At the GGA-PBEsol level, Hf$_2$Mg$_2$Ti (I4/mmm) shows an elastic constant C33 of 104.6 GPa, an elastic constant C44 of 55.30 GPa, a Poisson's ratio (Hill average) of 0.248, a longitudinal speed of sound in a polycrystal of 4.208 km/s, a transverse speed of sound in a polycrystal of 2.435 km/s and an elastic Debye temperature of 293.0 K.